DFT results

tetragonal aluminum arsenate (AlAsO4) in No. 82, -2% uniaxial strain parallel to [001] / PBEsol / E_strain 0.765 meV atom⁻¹ / uniaxial stress (+ tensile, − compressive) -0.631 GPa